Simulation summary

When the initial uptake of tricarbonyl(trimethylenemethane)ruthenium with no inhibitor on bare Co(0001) as against amorphous SiO$_{2}$ with 4.1 × 10¹⁴ OH/cm² (partial pressure of the precursor: 10 Pa) is calculated with transition-state theory on r²SCAN+rVV10 (no better than guessing on published processes) (remark: this method missed its lab check on sticking probabilities; first steps on ideal surfaces, not a film's selectivity; one patch of a glass that a learned potential made; the limits are for a further step that takes 1 s or no time; the reference surface relaxed to a lower form; the slab has a lower form; this approach missed its lab check on selectivity; uptake on Co(0001) may be too high), the lower limit of log10 of the uptake rate on Co(0001) over that on SiO2 (250 °C) is 7.3, the lower limit of log10 of the uptake rate on Co(0001) over that on SiO2 (350 °C) is 7.0, the upper limit of log10 of the uptake rate on Co(0001) over that on SiO2 (250 °C) is 8.8 and the upper limit of log10 of the uptake rate on Co(0001) over that on SiO2 (350 °C) is 10.3.